Task: estimate the WC result for 4H-ZnS (P6_3mc) (initial symmetry P63mc, configuration 2) (remark: doubtful: the k-mesh, or the interpolation on it, may be too coarse).
Answer: energy relative to the P63mc (form 1) phase 0.24 meV per atom

Task: estimate the WC result for 6H-SiC (P63mc) (started as P63mc (form 2)) (remark: doubtful: it includes the strain energy of another functional's geometry).
Answer: energy relative to the P63mc (form 1) phase 0.12 meV per atom